Ni2 O11 Te2 W4 (I4/mmm) / r2SCAN, harmonic / lowest optical phonon at Γ (negative if imaginary) by r2SCAN: 32 cm⁻¹ / highest phonon at Γ without the LO shift by r2SCAN: 909 cm⁻¹ / lowest phonon among the waves that double the cell (negative if imaginary) by r2SCAN: -64 cm⁻¹ / most imaginary phonon (negative, or 0 if there is none) by r2SCAN: -64 cm⁻¹ / top of the phonon spectrum by r2SCAN: 1046 cm⁻¹
La1 Nd2 O4 (R-3m) / r2SCAN / shear modulus: 50 GPa / Young's modulus: 134 GPa
Mo6 S8 U1(11-20) surface (R-3) / RPBE / adsorption energy of CO by RPBE: -0.99 eV
Al1 Be3 Cu1 O5(11-20) surface (P63mc) / r2SCAN / surface energy: 1.51 J/m²
Ge3 Hf5 (P63/mcm) / r2SCAN / magnetic moment: 0.00 μB per atom
Sb1 Y3 (P42/n) / PBEsol / formation energy: -0.66 eV per atom
β-Zn3(PO4)2(210) surface / r2SCAN / surface energy: 0.56 J/m²
ordered Sn0.25Ge0.5Si0.25 (Pc) / r2SCAN / formation energy: 0.04 eV per atom